Computed values

Q: What does OFR2 give for a (110)-oriented tetragonal Y3Cu2Al surface (space group P4/mmm) (film 9.7 angstroms in thickness)?
A: The work function is 3.34 eV.

Task: estimate the r²SCAN result for a (001)-oriented tetragonal La5RuTe4 surface (space group I4/m) (film 6.4 angstroms in thickness).
Answer: work function 3.06 eV

Task: estimate the HSE06 result for a (101)-oriented tetragonal Nb5Al3 surface (space group I4/mcm) (film 6.8 angstroms in thickness).
Answer: work function 4.35 eV

Task: estimate the rev-vdW-DF2 result for a (101)-oriented tetragonal LaCr2P2 surface (space group I4/mmm) (film 7.1 angstroms in thickness).
Answer: work function 4.46 eV